Simulation summary

Within harmonic transition-state theory on rev-vdW-DF2, the reaction Zn(C2H5)(acac)* → Zn(acac)* + C2H5* on Mo(110) (acac: acetylacetonate) (remark: this method missed its lab check on barriers; a reactant or product has no intact minimum) is found to have a log10 of the forward rate constant in s⁻¹ (200 °C) of 7.5, a log10 of the forward rate constant in s⁻¹ (300 °C) of 8.2, a log10 of the forward rate constant in s⁻¹ (400 °C) of 8.6 and a log10 of the reaction probability per collision from the gas (300 °C) of 0.0. Within r2SCAN+rVV10, a Pbcn ZrO$_2$ (110) slab in vacuum (4 cation layers) (indices in the a, b, c = 5.0, 5.6, 5.2 Å setting, adsorbate-free) (remark: not checked against measurements; the Pbcn crystal isn't quite a minimum; it may have no barrier to the lower form; only metastable) is found to have a spacing between cation layers 1 and 2 (counted from the surface, mean of both faces) of 3.645 Å and a spacing between cation layers 2 and 3 (counted from the surface, mean of both faces) of 3.631 Å. Within r2SCAN + transition-state theory with r2SCAN vibrations, Rh$_2$Si (Pnma) (ideal stoichiometry) (remark: this method missed its lab check on diffusion in compounds; a lower path may exist) is found to have a Arrhenius activation energy at 300 °C of the net-transport (not tracer) diffusivity of Si (along c) of 4.05 eV, a log10 of the net-transport (not tracer) diffusivity of Si in cm²/s at 100 °C (along c) of -55.0, a log10 of the net-transport (not tracer) diffusivity of Si in cm²/s at 300 °C (along c) of -35.9, a log10 of the net-transport (not tracer) diffusivity of Si in cm²/s at 400 °C (along c) of -30.6, a prefactor of the net-transport (not tracer) diffusivity of Si (along c) of 0.5 cm²/s and an activation volume of the net-transport (not tracer) diffusivity of Si (along c) of 1.29 atomic volumes. gaseous NiCl (name: nickel monochloride) was studied in r2SCAN-D4//ωB97X-D3(BJ) (remark: not checked against measurements; an electronic state is unsure; not a one-electron transition, so may not be a spectrum's first strong band), where its vertical ionization energy equals 8.88 eV. A surface O atom (bonded to H and Si; donating an H bond to O; 0.3 Å below the surface's top heavy atom; one of 8 alike) of α-cristobalite SiO2(101) with 4.9 single silanols per nm² was studied in PBEsol ΔSCF on r2SCAN+rVV10 geometries (remark: its lab check passed, but had no case like this), where its core-level O 1s binding energy (from the vacuum level, calibrated to one measured line) equals 538.46 eV and its core-level O 1s binding-energy shift (relative to the substrate's own line) equals 0.52 eV. Within r2SCAN+rVV10, one Ne atom in BPSG dielectric containing three boron and two phosphorus atoms per 14 silicon atoms (represented by Si$_{28}$B$_6$P$_4$O$_{75}$) (lowest-energy site in one cell, centered 3.09 Å from the nearest atom of the pristine glass, shortest contact Ne–O 3.09 Å) (remark: not checked against measurements; the glass is a bond-switching model) is found to have a solution energy (from the free gas, negative if bound) of -0.15 eV and a zero-point correction to the solution energy of 0.01 eV. Within r²SCAN, the Σ9 (114)[1-10] symmetric tilt grain boundary in rock-salt TaC (remark: not checked against measurements) is found to have a grain boundary energy of 2.154 J/m² and an excess volume per area of 0.37 Å. A pair made of a Sn-on-Ga substitution and the O vacancy (SnGa–VO) in IGZO (P2/m) (ordered cation arrangement, at the O site with 1 Ga and 3 In nearest neighbours, mean distance 2.15 Å, net magnetization 0 μB in charge state +3 and 1 μB in charge state +2, metastable structure in charge state +2) was studied in HSE (remark: one charge is never the lowest (negative U); the pair isn't bound at some charges; one vibration describes it poorly; from an extrapolated curve; such barriers missed their lab check, and real ones can be far lower), where its classical capture barrier from the configuration-coordinate curves (electron capture at charge +3) equals 0.02 eV, its Marcus capture barrier (electron capture at charge +3) equals 0.00 eV and its Marcus capture barrier (hole capture at charge +2) equals 0.01 eV.